{"formula": "MgO", "sg": "Fm-3m", "case": "Ga on Mg's site next to Ga on Mg's site, charge -1, spin 1/2, about C2h symmetry, nucleus: Mg with 6 O at 2.01 to 2.12 Å, 4.45 Å from the atom with the most spin, mean of 2 alike", "xc": "HSE06", "remark": "this charge is never the stable one", "²⁵Mg nuclear quadrupole coupling constant [MHz]": -5.43, "asymmetry parameter η": 0.17, "spin density integrated over the atom's Voronoi cell [electrons]": 0.004, "s contribution to the site's PAW-sphere spin magnetisation [electrons]": 0.001, "l = 1 component of the spin population in the atom's PAW sphere [electrons]": 0.001}